Simulation summary

Q: What does HSE06 give for MgCdSeS (Pmm2) (-0.75% biaxial strain in the (001) plane) (remark: without LO-TO splitting)?
A: The highest optical phonon frequency at Γ is 278 cm^-1.